DFT results

We ran HISS on interstitial Mn (Mn_i) in Si (net spin 5 μB at charge +2 and 4 μB at charge +1) (remark: this method missed its lab check) and found that its trap level E_t − E_v (+/2+) is 0.61 eV and its trap depth E_c − E_t (+/2+) is 0.81 eV. In experiments on Si (Fd-3m), the defect level above the valence band is 0.27 eV (for Mn, double donor, interstitial) and the defect level above the valence band is 0.26 eV (for Mn, donor, ++/+, interstitial).